First-principles data

[r2SCAN on r2SCAN+rVV10 geometries] hydroxylated monoclinic HfO2(-111), with 2.3 terminal OH and 2.3 bridging OH per nm², F atom (bonded to S, and to Hf of the surface) of intact adsorbed SF6, coverage 0.76 per nm²: ground-state q_Bader(F) = -0.69 e
[r2SCAN on r2SCAN+rVV10 geometries] clean Co(0001), F atom (in F4S; bonded to S; F-S 1.55 Å; one of 2 alike) of reacted SF6 (split into F4S (on Co) and 2 × F (on Co)), adsorbate coverage of 1.19 per nm² (remark: other products may be lower; a charge-transfer final state, so the main line may lie higher): QTAIM charge of F in the presence of the core hole, including the hole's charge = 0.01 e, number of electrons gained by the adsorbate on core-hole formation from Bader analysis, which overestimates the charge transfer = 0.90
[r2SCAN on r2SCAN+rVV10 geometries] amorphous SiO2 with 4.1 Si-CH3 groups/nm², F atom (in CHF2; bonded to C; one of 2 alike) of reacted CF2 (turned into CHF2 (with H from the slab, on C)), adsorbate coverage of 0.69 per nm² (remark: one small patch, and a learned potential made the glass; other products may be lower): ground-state q_Bader(F) = -0.67 e, QTAIM charge of F in the presence of the core hole, including the hole's charge = 0.07 e, number of electrons gained by the adsorbate on core-hole formation from Bader analysis, which overestimates the charge transfer = 0.32, range of initial-state F 1s core-level shifts among like atoms (max − min) = 0.06 eV
[r2SCAN on r2SCAN+rVV10 geometries] amorphous Al2O3 with 7.2 OH per nm², F atom (in F5Mo; bonded to Mo; accepting 2 H bonds from O) of reacted MoF6 (split into F5MoO (with O from the slab, with no bond to the surface) and F (on Al)), coverage 0.90 per nm² (remark: one small patch, and a learned potential made the glass; the surface is metastable, as it has a lower form; includes a rearrangement of the slab; other products may be lower): ground-state q_Bader(F) = -0.77 e, QTAIM charge of F in the presence of the core hole, including the hole's charge = -0.02 e, number of electrons gained by the adsorbate on core-hole formation from Bader analysis, which overestimates the charge transfer = 0.25
[r2SCAN on r2SCAN+rVV10 geometries] bare TiN(100), F atom (bonded to Ti of the surface) of the adsorbed product of the step MoF6 → MoF5* + F*, coverage 0.86 per nm² (remark: the program warned about the relaxation's electronic state; may be in another magnetic state; the product may have lower forms): ground-state q_Bader(F) = -0.65 e
[r2SCAN on r2SCAN+rVV10 geometries] bare Cu(111), F atom (bonded to 3 Cu of the surface) of reacted ClF (split into F (on Cu) and Cl (on Cu)), coverage 1.14 per nm² (remark: other products may be lower): ground-state q_Bader(F) = -0.71 e, QTAIM charge of F in the presence of the core hole, including the hole's charge = -0.07 e, number of electrons gained by the adsorbate on core-hole formation from Bader analysis, which overestimates the charge transfer = 0.38
[r2SCAN on r2SCAN+rVV10 geometries] bare Mo(110), F atom (bonded to 3 Mo of the surface) of the adsorbed product of the step WF6 → WF5* + F*, coverage 0.89 per nm² (remark: the product may have lower forms): ground-state q_Bader(F) = -0.74 e, QTAIM charge of F in the presence of the core hole, including the hole's charge = -0.08 e, number of electrons gained by the adsorbate on core-hole formation from Bader analysis, which overestimates the charge transfer = 0.38
[r2SCAN on r2SCAN+rVV10 geometries] Ru(0001)-p(2×2)-O (θ = 1/4, hcp sites), F atom (in C4F5; bonded to C, and to Ru of the surface) of reacted hexafluorobutadiene (split into F (on Ru) and C4F5 (on O and Ru)), adsorbate coverage of 0.99 per nm² (remark: other products may be lower): ground-state q_Bader(F) = -0.62 e, QTAIM charge of F in the presence of the core hole, including the hole's charge = 0.01 e, number of electrons gained by the adsorbate on core-hole formation from Bader analysis, which overestimates the charge transfer = 0.61
[r2SCAN] additional F atom in a-Ti35Al15N50, in one cell, at the highest saddle of the easiest endless path, with nearby atoms Ti 2.00, Al 2.27, N 2.28 Å away (remark: a learned potential made the glass): q_Bader(F) = -0.84 e, rough estimate of the partial volume of fluorine = 1.5 Å³, change in the cell's magnetic moment on adding F = -0.30 μB, maximum atomic displacement in the host (occurring for N) = 0.80 Å
[r2SCAN] tantalum carbide (TaC) in Fm-3m, cubic, fluorine in an interstitial position (F_i), ground-state site, kick-out geometry with F on the C site, F neighbors: 6 Ta and 4 C, matrix C shifted off-lattice: F Bader charge = -0.88 e, V_Bader(F) = 9.2 Å³
[r2SCAN on r2SCAN+rVV10 geometries] clean Ir(111), F atom (bonded to Mo; F-Mo 1.84 Å; one of 2 alike) of intact adsorbed MoF6, adsorbate coverage of 0.98 per nm² (remark: partly dissociated, with a bond stretched by over 18%): ground-state q_Bader(F) = -0.56 e, QTAIM charge of F in the presence of the core hole, including the hole's charge = 0.03 e, number of electrons gained by the adsorbate on core-hole formation from Bader analysis, which overestimates the charge transfer = 0.71
[r2SCAN on r2SCAN+rVV10 geometries] F-terminated Si(100)-(2×1) (one F per dimer atom), surface F atom (bonded to Ga of the adsorbate; 1.1 Å below the adsorbate-free surface's top heavy atom) beside reacted GaEt3 (split into C4H10FGa (with F from the slab, with no bond to the surface) and C2H5 (on Si)), adsorbate coverage of 0.85 per nm² (remark: other products may be lower): ground-state q_Bader(F) = -0.79 e, QTAIM charge of F in the presence of the core hole, including the hole's charge = -0.05 e
[r2SCAN on r2SCAN+rVV10 geometries] clean (-111)-oriented monoclinic ZrO2 surface, F atom (bonded to 2 Zr of the surface) of reacted XeF2 (split into Xe (on Zr) and 2 × F (on Zr)), adsorbate coverage of 0.75 per nm² (remark: other products may be lower): ground-state q_Bader(F) = -0.77 e, QTAIM charge of F in the presence of the core hole, including the hole's charge = -0.01 e, number of electrons gained by the adsorbate on core-hole formation from Bader analysis, which overestimates the charge transfer = 0.22
[r2SCAN on r2SCAN+rVV10 geometries] bare RuAl (110) substrate, F atom (bonded to Mo, and to Ru of the surface) of intact adsorbed MoF6, adsorbate coverage of 1.00 per nm² (remark: partly dissociated, with a bond stretched by over 18%; at best metastable, as a reacted form is lower): ground-state q_Bader(F) = -0.61 e, QTAIM charge of F in the presence of the core hole, including the hole's charge = -0.01 e, number of electrons gained by the adsorbate on core-hole formation from Bader analysis, which overestimates the charge transfer = 0.66
[r2SCAN on r2SCAN+rVV10 geometries] bare AlN(10-10), F atom (bonded to Al of the surface; one of 2 alike) of reacted WF6 (split into F4W (on Al and N) and 2 × F (on Al)), coverage 1.08 per nm² (remark: other products may be lower): ground-state q_Bader(F) = -0.86 e, QTAIM charge of F in the presence of the core hole, including the hole's charge = -0.01 e, number of electrons gained by the adsorbate on core-hole formation from Bader analysis, which overestimates the charge transfer = 0.11
[r2SCAN on r2SCAN+rVV10 geometries] clean, distorted cubic TaN(100) surface, F atom (bonded to Mo; 2.1 Å above the adsorbate-free surface's top heavy atom) of intact adsorbed MoF6, adsorbate coverage of 0.65 per nm² (remark: the thin slab distorts; the surface is metastable, as it has a lower form; at best metastable, as a reacted form is lower): ground-state q_Bader(F) = -0.62 e, QTAIM charge of F in the presence of the core hole, including the hole's charge = 0.00 e, number of electrons gained by the adsorbate on core-hole formation from Bader analysis, which overestimates the charge transfer = 0.65
[r2SCAN on r2SCAN+rVV10 geometries] clean Rh(111), F atom (in F5Mo; bonded to Mo, and to Rh of the surface; F-Mo 1.94 Å, F-surface Rh 2.27 Å; one of 2 alike) of the adsorbed product of the step MoF6 → MoF5* + F*, adsorbate coverage of 1.01 per nm² (remark: the product may have lower forms): ground-state q_Bader(F) = -0.62 e, QTAIM charge of F in the presence of the core hole, including the hole's charge = -0.02 e, number of electrons gained by the adsorbate on core-hole formation from Bader analysis, which overestimates the charge transfer = 0.67
[r2SCAN] indium gallium zinc oxide (InGaZnO4) in P2/m, monoclinic, fluorine–fluorine complex (F_O–F_i), Ga and Zn ordered in rows, charge 0, on the O site with 2 Ga at 1.89 to 1.90 Å and 2 Zn at 1.99 to 2.34 Å, atom: F with 2 Ga at 1.83 to 1.98 Å and 1 F at 2.24 Å, part of the defect: F Bader charge q (ground state) = -0.79 e
[r2SCAN on r2SCAN+rVV10 geometries] bare NiAl (110) substrate, F atom (bonded to Al of the surface) of reacted NF3 (split into N (on Al and Ni) and 3 × F (on Al)), adsorbate coverage of 1.08 per nm² (remark: other products may be lower): ground-state q_Bader(F) = -0.87 e, QTAIM charge of F in the presence of the core hole, including the hole's charge = -0.06 e, number of electrons gained by the adsorbate on core-hole formation from Bader analysis, which overestimates the charge transfer = 0.28
[r2SCAN on r2SCAN+rVV10 geometries] fluorinated wurtzite ZnO(10-10), with 11.9 F per nm², surface F atom (bonded to 2 Zn; level with the surface's top heavy atom; one of 4 alike) (remark: the surface is metastable, as it has a lower form): ground-state q_Bader(F) = -0.73 e, QTAIM charge of F in the presence of the core hole, including the hole's charge = 0.00 e